First-principles data

## ScCuTe2 (No. 113)
r2SCAN results
remark: doubtful
static relative permittivity: 24.1

## AuAlS2 (No. 166), +1% isotropic strain within the (0001) plane
r2SCAN results
ε⊥ (normal to the (0001) plane): -0.294 %